Calculated properties

Compound & Symmetry & Case & Functional & Remark & Result \\
\hline
Mn-Nb-Fe compound Mn₃NbFe₂ & P4/mmm, no. 123 & - & SevenNet-0 (machine-learned potential) & doubtful: it relaxed to a cell whose proportions differ from the given one's by over 8% & c44 81.62 GPa; νH 0.357; isotropic aggregate VP 5.945 km s⁻¹; transverse elastic wave velocity in the polycrystal 2.805 km s⁻¹; θD from elastic constants 408.4 K \\
AgAlLiS₄Tl & I4̄, no. 82 & - & PET-OMat-S (machine-learned potential) & - & c44 24.64 GPa; νH 0.320; isotropic aggregate VP 4.003 km s⁻¹; transverse elastic wave velocity in the polycrystal 2.058 km s⁻¹; θD from elastic constants 241.4 K \\
Sc5YGaN7 & R3m & - & PET-OMat-S (machine-learned potential) & - & c44 91.40 GPa; νH 0.258; isotropic aggregate VP 8.190 km s⁻¹; transverse elastic wave velocity in the polycrystal 4.677 km s⁻¹; θD from elastic constants 681.2 K \\
AgAu₅P (silver gold phosphide) & P4/mmm, no. 123 & cell parameters taken from MgAu₅P & PET-OMat-S (machine-learned potential) & - & c44 14.81 GPa; νH 0.434; isotropic aggregate VP 3.000 km s⁻¹; transverse elastic wave velocity in the polycrystal 1.026 km s⁻¹; θD from elastic constants 132.0 K \\
Sc-Ag-Au-Al compound Sc₄Ag₂AuAl & R3̄m, no. 166 & - & SevenNet-0 (machine-learned potential) & - & c44 10.20 GPa; νH 0.427; isotropic aggregate VP 3.845 km s⁻¹; transverse elastic wave velocity in the polycrystal 1.375 km s⁻¹; θD from elastic constants 171.6 K \\
Cd₄SSe₂Te & I4̄2m, no. 121 & - & PET-OMat-S (machine-learned potential) & - & c44 21.73 GPa; νH 0.348; isotropic aggregate VP 3.495 km s⁻¹; transverse elastic wave velocity in the polycrystal 1.687 km s⁻¹; θD from elastic constants 180.9 K \\
Ca2PbI6 & P-31m & - & PET-OMat-S+D3(BJ) (machine-learned potential) & - & c44 6.00 GPa; νH 0.276 \\
ordered Al₀.₅In₀.₅S & R3̄m, no. 166 & cell parameters taken from ScInS₂ & r2SCAN meta-GGA & - & c44 15.66 GPa; νH 0.296; isotropic aggregate VP 4.147 km s⁻¹; transverse elastic wave velocity in the polycrystal 2.232 km s⁻¹; θD from elastic constants 262.0 K \\
Mg-Mn-Ir-Pt compound MgMnIrPt & F4̄3m, no. 216 & - & HSEsol & not the ground state & c44 117.0 GPa; max. atomic spin moment ms 4.210 μ_B; νH 0.304; isotropic aggregate VP 4.584 km s⁻¹; transverse elastic wave velocity in the polycrystal 2.432 km s⁻¹; θD from elastic constants 332.0 K \\
Li-Sn compound Li₃Sn & Fm3̄m, no. 225 & - & DFT (PBEsol) & - & c44 38.36 GPa; νH 0.220; isotropic aggregate VP 4.183 km s⁻¹; transverse elastic wave velocity in the polycrystal 2.507 km s⁻¹; θD from elastic constants 320.0 K \\
AsGaN₃Sc₃ & P3m1, no. 156 & cell parameters taken from GaIn₃N₃As & r2SCAN meta-GGA & - & c44 4.78 GPa; νH 0.410 \\
Ti5W4 & P-3m1 & - & PET-OMat-S (machine-learned potential) & - & c44 26.83 GPa; νH 0.408; isotropic aggregate VP 4.253 km s⁻¹; transverse elastic wave velocity in the polycrystal 1.678 km s⁻¹; θD from elastic constants 223.1 K \\
Zr-Cu-Ni-In compound ZrCu₂Ni₂In & P4̄m2, no. 115 & - & PET-OMat-S (machine-learned potential) & - & c44 71.08 GPa; νH 0.315; isotropic aggregate VP 4.961 km s⁻¹; transverse elastic wave velocity in the polycrystal 2.577 km s⁻¹; θD from elastic constants 353.9 K \\
CsScHgF6 & P312 & - & SevenNet-0 (machine-learned potential) & - & c44 8.61 GPa; νH 0.338; isotropic aggregate VP 2.838 km s⁻¹; transverse elastic wave velocity in the polycrystal 1.405 km s⁻¹; θD from elastic constants 167.4 K \\
Pr-Pt-Pd-Al compound PrPtPdAl & P6₃mc, no. 186 & - & PET-OMat-S (machine-learned potential) & - & c44 31.74 GPa; νH 0.339; isotropic aggregate VP 3.909 km s⁻¹; transverse elastic wave velocity in the polycrystal 1.931 km s⁻¹; θD from elastic constants 235.6 K \\
Y₂ZrO₃ (yttrium zirconium oxide) & P3̄m1, no. 164 & - & MACE-MPA-0 (machine-learned potential) & - & c44 39.42 GPa; νH 0.387; isotropic aggregate VP 5.634 km s⁻¹; transverse elastic wave velocity in the polycrystal 2.423 km s⁻¹; θD from elastic constants 339.5 K \\